DFT results

amorphous In-Ga-Zn-O (In:Ga:Zn = 1:1:2), O atom (bonded to 2 Ga and 1 Zn; 3.54 Å from the defect) at an O vacancy (charge +2; the missing O was bonded to 1 Ga and 3 Zn; nearest metals Zn at 2.1 Å, Zn at 2.3 Å, Ga at 2.9 Å, Zn at 2.9 Å and Zn at 3.4 Å) / r²SCAN (remark: such values missed their lab check; a learned potential made the glass) / ¹⁷O QCC (C_Q) 4.63 MHz / quadrupolar asymmetry parameter ηQ 0.63
Pd(111) + 3.8 Cl nm⁻² (terrace), etch step *PdCl + *Cl → PdCl2(g) (the Pd is an adatom, and takes Cl from the terrace), 1.05 nm² surface cell / r2SCAN+rVV10 (remark: not checked against measurements; r2SCAN+rVV10's magnetism here may be an artefact; the saddle may be that of another motion) / energy barrier 0.05 eV / reverse barrier from the adsorbed products 0.51 eV
amorphous In-Ga mixed oxide with a molar In-to-Ga ratio of 1:1, O atom (neighbours In at 2.04 Å (which has 5 O), In at 2.07 Å (5 O), In at 2.10 Å (5 O); 2.58 Å from the defect) at an O vacancy (charge +2; the missing O was bonded to 3 In and 1 Ga; nearest metals In at 2.4 Å, In at 2.5 Å, Ga at 2.7 Å, In at 2.7 Å and Ga at 3.2 Å), broadened by 1 eV, energy scale aligned to the experimental peak of ZnO / r2SCAN with a full core hole (remark: such values missed their lab check; a learned potential made the glass; the structure isn't a minimum in HSE06) / O K-edge onset energy (σ = 0.25 Mb) 531.29 eV / absorption-weighted mean photon energy ⟨E⟩ at the O K edge from 528 to 548 eV 538.42 eV / O K-edge XANES peak energy (peak 1 of 4) 533.0 eV / energy position of oxygen K-edge XANES peak 2 of 4 535.8 eV / O K-edge absorption peak energy (3rd of 4 peaks) 539.2 eV / O K-edge XAS peak position (4th of 4 peaks) 546.8 eV
adsorbate-free Ge(001)-(2×1), reaction In(CH3)3(g) → In(CH3)2* + CH3* (dissociative adsorption; the two halves go to the two atoms of one dimer) at whichever two nearby dimer atoms give the lowest path (bare Ge and bare Ge), 2.56 nm² surface cell / RPBE//r2SCAN+rVV10 (remark: not checked against measurements) / energy change on going from the separated reactants to the product -1.18 eV / product energy referenced to the separated reactants, at the energetically preferred site found -1.26 eV
Zn on the Si site at the (131) twin boundary in C54 TiSi2, solute coverage of one atom per 0.73 nm², a < b < c setting / GGA-PBEsol (remark: not checked against measurements) / impurity segregation energy at the most favourable site with respect to a substitutional lattice site in bulk TiSi2 (negative = exothermic) -0.51 eV
ZrSSe monolayer (S-Zr-Se from the bottom) on PtSe2, the upper layer displaced by 5/12 of the long diagonal of the cell relative to AbC CaB stacking, commensurate cell strained to a common lattice, A/B/C lettering from the lowest plane up, upper case for anions, AbC AbC at a shift of 1/3 / r2SCAN+rVV10 (remark: not checked against measurements) / stacking energy relative to AbC AbC 13.03 meV per unit cell / vertical separation between the closest atomic planes of neighboring layers 3.076 Å / electrostatic potential step Δφ across the slab (vacuum above minus below) -51.4 mV
reaction Ru(Me-amd)2(CO)2* → Ru(Me-amd)2(CO)* + CO* on Ru(10-15) precovered with 5.9 Si per nm², 1.69 nm² cell, Me-amd: N,N'-dimethylacetamidinate / harmonic transition-state theory on RPBE//rev-vdW-DF2 (remark: an adsorbed state may be short-lived; no saddle, as the path falls straight to the products; may be too fast, as any rise to the separated fragments isn't counted; the reactant is unbound in this method, so this means little) / decadic logarithm of the forward rate coefficient in s⁻¹ at 200 °C 13.0 / decadic logarithm of the forward rate coefficient in s⁻¹ at 300 °C 13.1 / decadic logarithm of the forward rate coefficient in s⁻¹ at 400 °C 13.1
hexagonal La2O3(0001) hydroxylated to 10.0 OH groups per nm², band of the O-H stretch of OH bonded to three La (the higher in wavenumber of 2 such; one mode per cell) at the reacting site before the step O-H* + O-HfCl3* → (O)2HfCl2* + HCl (earlier: HfCl4 binds at O-H and loses Cl as HCl), cell area 1.2 nm² / rev-vdW-DF2 (remark: not checked against measurements; one of several forms of this termination) / IIR per cell (E ⊥ surface) 10 km/mol
NH3* → NH2* + H* on Mo(321) already carrying 3.0 × 10¹⁴ (CH3)3CN/cm², surface cell area 1.67 nm² / r2SCAN+rVV10//rev-vdW-DF2 (remark: the same calculation in rev-vdW-DF2 missed its lab check on clean surfaces' barriers; the layer rearranges into a lower form than its reference; the layer has a lower arrangement that the search missed; counts from the reactant's rearranged layer; the top may be too high, as its layer is in a higher form than the reactant's; the search may have missed a lower arrangement of the layer) / activation barrier relative to the adsorbed reactant 0.69 eV
ordered Mg0.75Cd0.25Te (space group P-43m), tungsten on the magnesium site (W(Mg)), ordered alloy / HSE / luminescence band width at 300 K for capture of a hole by the defect with charge 0 0.29 eV
zb-GaN:Sr,Hf with Sr on 4.17% and Hf on 4.17% of cation sites, zero external stress, random alloy modelled by one Ga44Sr2Hf2N48 SQS / HSE06 on r2SCAN+rVV10 geometries (remark: this method missed its lab check) / calculated bandgap (counting any defect levels) 2.30 eV
gaseous VEt4, name: tetraethylvanadium / ωB97M-V//ωB97X-D3(BJ) / V 3d contribution to the orbital occupied by the extra electron at the optimized anion geometry 95 % / root-mean-square (RMS) radius of the orbital occupied by the extra electron in the geometry-optimized anion 1.1 Å
the aqueous equilibrium [Cu(C10H13N2O8)(H2O)]²⁻ ⇌ [Cu(C10H12N2O8)(H2O)]³⁻ + H⁺, ligand, in any protonation state: ethylenediaminetetraacetate / r2SCAN-D4/SMD//B3LYP-D4 with 12 explicit outer waters (remark: the same calculation in ωB97M-V/SMD missed its lab check; the method's mean absolute error on like measurements is 2.6 log units) / pKa value at 25 °C 9.8
Mo2C (dimolybdenum carbide) (space group Pbcn), V_C–N complex / r²SCAN (remark: not checked against measurements; the lowest interstitial has a host atom off its site, which may take a high barrier to reach; in the undisturbed crystal it would dissolve less, bind to vacancies more strongly and perhaps move faster) / log10 of the vacancy concentration per host atom required to trap 50% of the N at 100 °C -27.8 / log10 of the vacancy concentration per host atom required to trap 50% of the N at 400 °C -15.4 / log10 of the vacancy concentration per host atom required to trap 50% of the N at 800 °C -9.7
bare m-WO3(001) surface, ordered monolayer of the carboxylic acid C8H8O2 (R-COOH → RCOO* + H*, R = benzyl, H* on a surface anion), surface density 1.84 molecules per nm², 1 in each cell / r2SCAN+rVV10 on rev-vdW-DF2 geometries (remark: not checked against measurements; protons moved, so the layer isn't quite the equation's product) / reaction energy per molecule relative to the uncoated surface and gas-phase molecules (negative = favorable) -1.72 eV
MgO (magnesium oxide), complex of titanium on the magnesium site and a vacant magnesium site (Ti(Mg)–Va(Mg)), charge -2, spin 1, about C2v symmetry, nucleus: O with 5 Mg at 2.07 to 2.13 Å and 1 Ti at 2.21 Å, 2.21 Å from the atom with the most spin, mean of 2 alike / HSE / ¹⁷O A-tensor eigenvalue of smallest magnitude -1.86 MHz / intermediate-magnitude principal value of the ¹⁷O hyperfine tensor 2.42 MHz / ¹⁷O HFC principal value Aii (greatest in magnitude) 2.92 MHz / core correction A1c to the ¹⁷O Fermi-contact hyperfine coupling 0.42 MHz
corundum (alumina), rhenium on the aluminum site (Re(Al)), overall spin moment 0 μB when the defect charge is +4, 1 μB when it is +3 / HSE (remark: an unsure charge correction) / mass-weighted atomic displacement between the relaxed +4 and +3 charge states 1.19 amu^½ Å / ΔR_max between charge states +4 and +3 0.11 Å
2H-WSe2 (P63/mmc) with Ge on 2.08% of the Se sites (6.7×10²⁰ cm⁻³), bulk layered crystal, periodic array of neutral dopants, at the undoped r2SCAN+rVV10 lattice, no spin-orbit coupling / r2SCAN on r2SCAN+rVV10 geometries (remark: not checked against measurements; the valence band edge is ill-defined) / calculated mean energy of the Ge p level in the gap above the valence band edge 0.42 eV / calculated Ge-p impurity band bottom relative to EV 0.36 eV / calculated top of the Ge p impurity level in the band gap, relative to the valence band maximum 0.55 eV / electron filling of the germanium p level in the bandgap 0.0 % / Ge share of the in-gap Ge p level 31 %
reaction Al(N(CH3)2)2Br* → Al(N(CH3)2)Br* + N(CH3)2* on Al-terminated D023-ZrAl3(110) / harmonic transition-state theory on r2SCAN+rVV10//rev-vdW-DF2 (remark: the same calculation in rev-vdW-DF2 missed its lab check on barriers) / decadic logarithm of the forward rate coefficient in s⁻¹ at 200 °C 5.8 / decadic logarithm of the forward rate coefficient in s⁻¹ at 300 °C 7.2 / decadic logarithm of the forward rate coefficient in s⁻¹ at 400 °C 8.1 / log10 of the backward rate constant in site⁻¹ s⁻¹ at 300 °C and unit coverages 3.4 / reactive sticking coefficient at 300 °C (log10) 0.0
one Zr atom on free-standing monolayer InSe with one Se vacancy in the upper face / RPBE on r2SCAN+rVV10 geometries (remark: the same calculation in r2SCAN+rVV10 missed its lab check) / E_bind at the most favourable binding site, free-atom reference, positive when bound 4.93 eV / energy at the penetration transition state, referenced to the free atom -3.28 eV / energy relative to an adatom on the pristine sheet at its deepest site -3.20 eV / energy at the top of the pass-through path measured from the adatom state on the pristine monolayer -1.55 eV
β-Si3N4(10-10) with NH2 and NH coverages of 4.5 and 4.5 nm⁻², etch step (*N)2SiF2 + HCl(g) → (*N)SiClF2 + *NH (HCl breaking the Si-N back bond; once the site has reacted with 1 HF), 1.32 nm² surface cell / transition-state theory on RPBE//r2SCAN+rVV10 (remark: r2SCAN+rVV10 missed its lab check on barriers; a higher saddle may lie on the way; a proton is already shared or passed in the adsorbed state; the saddle covers only a later part of the step) / log10(k/s⁻¹) for barrier crossing from the adsorbed state at 25 °C -23.7 / log10(k/s⁻¹) for barrier crossing from the adsorbed state at 250 °C -8.3 / log10(k/s⁻¹) for barrier crossing from the adsorbed state at 600 °C 0.0
amorphous In-Ga mixed oxide with a molar In-to-Ga ratio of 1:5, O atom (neighbours Ga at 1.82 Å (which has 4 O), Ga at 1.86 Å (5 O), Ga at 2.10 Å (5 O); 2.21 Å from the defect) at an O vacancy (charge +2; the missing O was bonded to 3 Ga; nearest metals Ga at 2.0 Å, Ga at 2.0 Å, Ga at 2.3 Å, Ga at 2.8 Å and Ga at 3.0 Å) / HSE06 on r2SCAN geometries (remark: such values missed their lab check; a learned potential made the glass) / ¹⁷O QCC (C_Q) 5.53 MHz / quadrupolar asymmetry parameter ηQ 0.57
RuAl (space group Pm-3m), Bi migration by the vacancy mechanism, on Al's site, paired with a vacancy of Al / RPBE on r2SCAN geometries (remark: not checked against measurements; a structure wasn't relaxed in its final electronic state; the vacancy wasn't relaxed in its final electronic state; in the lowest pair an atom of Ru has filled the Al vacancy and left its own site empty) / vacancy–solute binding energy, positive for attraction 0.56 eV
amorphous In-Ga-Zn-O (In:Ga:Zn = 1:2:1), In atom (bonded to 6 O; 3.04 Å from the defect) at interstitial H (charge +1; as a hydroxyl; nearest metals Ga at 2.3 Å, Ga at 2.6 Å, In at 2.7 Å, Ga at 2.8 Å and In at 3.0 Å) / r²SCAN (remark: not checked against measurements; a learned potential made the glass; without the cell's charged background, about 0.2 eV higher per unit of positive charge; with the core hole its sign may differ) / In 1s BE shift (initial state only) vs. mean In BE of the defect-free film -0.40 eV / initial-state contribution to the In 1s binding energy shift, referenced to the same atom with no defect present 0.26 eV
reaction Cu(hfac)(vtms)* → Cu(vtms)* + hfac* on Al-terminated θ-CuAl2(001) precovered with 1.6 hfac per nm², 1.83 nm² cell, hfac: hexafluoroacetylacetonate, vtms: vinyltrimethylsilane, SiC5H12 / rev-vdW-DF2 (remark: this method missed its lab check on clean surfaces' barriers; the layer rearranges into a higher form than its reference, and a lower one may exist; it binds differently on the clean surface) / ETS(covered) − ETS(clean), both relative to the gas phase 1.73 eV
perovskite SrZrO3 with 1 Sc for Zr and 1 Nb for Zr in 8 formula units, lowest arrangement found, stress-free, space group P-1, pseudocubic axes a ≤ b ≤ c / r2SCAN+rVV10 (remark: not checked against measurements) / unit cell parameter a 4.078 Å / unit-cell dimension b 4.082 Å / lattice constant c 4.084 Å / V/Z 68.00 Å^3 / mean bridging-anion bond angle between neighbouring octahedra 156.8 ° / greatest deviation of any interaxial angle from 90° 0.3 °
Au (gold) (space group Fm-3m), vacancy-assisted cobalt migration, on the Au sublattice, in a pair with one Au vacancy / RPBE on r2SCAN geometries (remark: not checked against measurements) / migration barrier in all three dimensions 0.62 eV / E_saddle,max (solute hops) − E_min (solute–vacancy pair) 0.62 eV / vacancy–solute binding energy, positive for attraction -0.01 eV
inward transport of atomic hydrogen at the ZrSi2 (021) facet terminated by silicon, with c < a < b, 9.8 hydrogen atoms per square nanometre adsorbed (6 per cell), the most weakly bound one diffusing in from its most stable surface site to its most stable site up to 2.58 Å deep, the others staying on the surface / BEEF-vdW on rescaled rev-vdW-DF2 geometries (remark: not checked against measurements) / energy barrier for the entire pathway, neglecting zero-point vibrational energy 1.26 eV
short-circuited Rh/o-Hf0.5Zr0.5O2/Rh heterostructure (polar Pca2_1 phase, all layers (111)-oriented), 6 cation planes thick, ordered alloy, fcc Rh strained to fit the film, abrupt single-domain model, polarization counted from cubic fluorite, with 1/2 O added for each outermost cation at its top interface, polarized toward the top interface / PBEsol on r2SCAN+rVV10 geometries (remark: the same calculation in HSE06 missed its lab check) / electron Schottky barrier height with polarization pointing away from the interface 1.90 eV / n-type Schottky barrier with polarisation pointing towards the interface 2.48 eV / hole SBH at the interface on the tail side of the polarization vector 2.13 eV / hole injection barrier at the electrode to which the polarization points 1.56 eV
amorphous In-Zn mixed oxide with a molar In-to-Zn ratio of 5:1, O atom (bonded to 3 In and 1 Zn; 2.63 Å from the defect) at an O vacancy holding two H (charge +2; as one H on metal and a hydroxyl; the missing O was bonded to 2 In and 1 Zn; nearest metals Zn at 1.9 Å, In at 2.3 Å, In at 2.5 Å, Zn at 2.7 Å and In at 3.4 Å) / r²SCAN (remark: not checked against measurements; a learned potential made the glass; without the cell's charged background, about 0.2 eV higher per unit of positive charge; with the core hole its sign may differ) / O 1s BE shift (initial state only) vs. mean O BE of the defect-free film 0.43 eV / initial-state contribution to the O 1s binding energy shift, referenced to the same atom with no defect present 0.20 eV
reaction Ni(CH2CHCH2)(Cp)* → Ni(Cp)* + CH2CHCH2* on Ni-terminated δ-Ni2Si(100) (axes b < a < c) precovered with 22.9 Ni per nm², surface cell area 1.05 nm² / harmonic transition-state theory on RPBE//rev-vdW-DF2 (remark: the barrier may be too high, as the path starts above the reactants' lowest state; the program warned about an electronic state; no saddle was found on the path; may be too fast, as any rise to the separated fragments isn't counted) / reactive sticking coefficient at 300 °C (log10) 0.0
amorphous In-Ga-Zn-O (In:Ga:Zn = 5:1:6), O atom (bonded to 3 In and 1 Zn; 3.23 Å from the defect) at an O vacancy holding one H (charge -1; as H on metal; the missing O was bonded to 4 Zn; nearest metals Zn at 1.8 Å, Zn at 1.9 Å, Zn at 2.1 Å, Zn at 2.1 Å and Ga at 3.5 Å) / LAK on r2SCAN geometries (remark: such values missed their lab check; a learned potential made the glass; it may ionize in a larger cell; metals trap two of the electrons, and in HSE06 such forms are almost never as stable as charge +1; the sign means little, as η is near 1) / ¹⁷O QCC (C_Q) 1.43 MHz